First-principles data

[PBE] Co-Cu compound CoCu [#187], (112̄0) facet, 4.9-Å-thick slab (remark: doubtful: it includes the strain energy of another functional's geometry): surface energy = 2.48 J/m²
[RPBE] Si₂CGe(112̄0) slab [#160], 8.4-Å-thick slab (remark: doubtful: it includes the strain energy of another functional's geometry): surface energy = 0.21 J/m²
[PBE] Pb3SeTe2 [P-3m1], (10-10) surface, 3.9 Å film: surface energy = 0.42 J/m²
[PBE+D3] CaCO [I4mm], (100) surface, 3.6 Å film (remark: doubtful: it includes the strain energy of another functional's geometry): surface energy = 0.62 J/m²
[r2SCAN] zirconium tantalum carbide ZrTa₄C₅ [#12], (100) facet, 9.1-Å-thick slab (remark: doubtful: it includes the strain energy of another functional's geometry): surface energy = 3.70 J/m²
[PBE] magnesium zinc oxide MgZn₃O₄ [#156], (112̄0) facet, 8.2-Å-thick slab: surface energy = 1.00 J/m²
[r2SCAN] α-quartz SiO₂(0001) slab, 7.3-Å-thick slab: surface energy = 2.59 J/m²; vs experiment: SiO2 (quartz, P3121): mean surface energy = 0.78 J/m² (powder)
[PET-OMAD-S (machine-learned potential)] rock-salt InN [Fm-3m], (001) surface, 7.1 Å film: surface energy = 0.83 J/m²
[r2SCAN] Sc-Nb-Au-Ag compound Sc₂Nb₂AuAg [#8], (010) facet, 7.6-Å-thick slab: surface energy = 1.64 J/m²
[MACE-MPA-0 (machine-learned potential)] iron boride FeB₂ [#62], (100) facet, 9.6-Å-thick slab: surface energy = 1.85 J/m²
[LDA] TaMoN2 [P-3m1], (10-10) surface, 7.4 Å film: surface energy = 2.56 J/m²
[PET-OMAD-S (machine-learned potential)] RbAsF₆(112̄0) slab [#148], 3.8-Å-thick slab (remark: doubtful): surface energy = 0.08 J/m²
[PET-OMat-S (machine-learned potential)] GeSiO₄(001) slab [#4], 21.1-Å-thick slab: surface energy = 1.40 J/m²
[SevenNet-l3i5 (machine-learned potential)] orthorhombic WP₂(010) slab, 11.1-Å-thick slab: surface energy = 0.78 J/m²
[optB88-vdW] rock-salt ZrN [Fm-3m], (110) surface, 9.7 Å film (remark: doubtful: it includes the strain energy of another functional's geometry): surface energy = 2.87 J/m²
[PBEsol] Cd₃SSe₂(100) slab [#44], 6.5-Å-thick slab (remark: doubtful: it includes the strain energy of another functional's geometry): surface energy = 0.47 J/m²